Q: What does r2SCAN give for Ti₃Mo₂Ga₃H in C2/m?
A: The formation energy from the elements is -0.34 eV atom⁻¹.

Q: What does LDA give for SrMgSi in P4/nmm?
A: The atomic volume is 24.3 Å³ per atom.